[r²SCAN] Mo3Fe3C (Fd-3m), (111) surface: surface energy = 2.45 J/m2
[r²SCAN] Gd3WO6(BO3) (P63), (10-11) surface: surface energy = 1.10 J/m2